Crystal  Symmetry  Theory  Remark  Mixing energy relative to NiTa₂O₆ and NiTa₂S₆ in the P42/mnm structure [meV/atom]
NiTa2S2O4  Cm  r2SCAN+rVV10  doubtful: it includes the strain energy of another functional's geometry  132.8
orthorhombic Ni₂O₅S₇Ta₄  Amm2, No. 38  r2SCAN+rVV10  doubtful: it includes the strain energy of another functional's geometry  134.7
Ni2Ta4S11O  Cm  r2SCAN+rVV10  doubtful: it includes the strain energy of another functional's geometry  38.06